First-principles data

With HSE06, we obtain for F interstitial in low-density amorphous InGaZnO4 (5.24 g/cm³) (at a site where it rests at charge -1 as a fluoride ion, with F bonded to Zn at 1.96 Å, In at 2.17 Å, Fermi level at the conduction band minimum, against ½F2) (remark: a learned potential made the glass; not checked against measurements; one site in one model) a formation energy in charge state -1 of -3.31 eV.

With rev-vdW-DF2, we obtain for the CHNH/W(110) adsorption system (remark: this method missed its lab check) a ΔE_form with CH4, NH3 and H2 gases as the energy reference of -0.35 eV.

Calculations on the CH3NC/Mo(110) adsorption system with RPBE//rev-vdW-DF2 (remark: the same calculation in rev-vdW-DF2 missed its lab check) yield a ΔE_form with CH4, NH3 and H2 gases as the energy reference of 2.22 eV.

With r2SCAN, we obtain for interstitial hydrogen close to the interface between Al2O3 and GaN(0001) (4.6 Å into the amorphous Al2O3 from interface 2, the N face, (000-1), of GaN against Al2O3, bonded to 1 O at charge +1, bonded to 1 Al at charge -1, Fermi level at the VBM of GaN, against H2 molecules) (remark: one site in one model; its depth differs with its charge; not checked against measurements) a defect formation energy in charge state +1 of -1.46 eV.

Calculations on the NH2NH/Cu(111) adsorption system with rev-vdW-DF2 (remark: this method missed its lab check) yield a formation energy relative to NH3(g) and H2(g) of 1.36 eV.

Calculations on CHCHCC on Al-terminated Al3Ta(110) with rev-vdW-DF2 (remark: this method missed its lab check) yield a formation energy relative to CH4(g) and H2(g) of 5.45 eV.

Calculations on SiH3(ad) on an Ir(111) slab preloaded with 3.1 acac ligands per nm² (1.61 nm² cell, acac: acetylacetonate) with RPBE//rev-vdW-DF2 (remark: the same calculation in rev-vdW-DF2 missed its lab check on clean surfaces; a bond is so stretched that an adsorbate may be little more than its pieces; the layer rearranges into a higher form than its reference, and a lower one may exist; the layer has a lower arrangement that the search missed; the search may have missed a lower arrangement of the layer) yield a formation energy relative to SiH4(g) and H2(g) of -0.43 eV.

Calculations on Pt(CH3C(O)CHC(CH2)O) adsorbed on Si-terminated PtSi(011) (axes b < a < c) with rev-vdW-DF2 (remark: this method missed its lab check) yield a reaction energy to form it from solid platinum and gaseous CH4, H2O and H2 of 4.09 eV.

Calculations on one added water molecule (whole or as two hydroxyls) in amorphous In-Zn oxide (In:Zn = 5:1) (at a site beside a void where it rests at charge 0 as two hydroxyls, with O bonded to Zn at 2.01 Å, Zn at 2.06 Å, In at 2.16 Å, and O bonded to In at 2.25 Å, In at 2.27 Å, In at 2.28 Å, Fermi level at the conduction band minimum, against water vapour) with HSE06 (remark: a learned potential made the glass; not checked against measurements, and a related check on crystals missed; without dispersion; one site in one model; includes a lasting rearrangement of the glass) yield a formation energy in charge state 0 of -1.29 eV.

With HSE06 (relaxed in HSE06), we obtain for self-trapped holes (a peroxide at charge +2) in amorphous In-Zn oxide (In:Zn = 1:1) (on atoms within a few Å of an O site at the top of the valence band, originally bonded to Zn at 1.97 Å, Zn at 2.05 Å, In at 2.15 Å, In at 2.19 Å, Fermi level at the conduction band minimum, against the perfect film) (remark: a learned potential made the glass; not checked against measurements, and a related check on crystals missed; one site in one model; includes a lasting rearrangement of the glass; a lower form of another sort isn't counted) a formation energy in charge state +1 of 1.56 eV.

Calculations on cyclo[C(C(C)(CH3))CHCHC(CH)CHCH] adsorbate on the (10-11) surface of ruthenium with RPBE//rev-vdW-DF2 (remark: the same calculation in rev-vdW-DF2 missed its lab check) yield a formation energy relative to CH4(g) and H2(g) of 11.10 eV.

Calculations on a single H trapped at an O vacancy in amorphous In–Zn–O with an In:Zn cation ratio of 2:1 (mean over sites, Fermi level at the conduction band minimum, against ½O2 and ½H2) with HSE06 (remark: a learned potential made the glass; not checked against measurements) yield a formation energy in charge state +1 of 2.40 eV.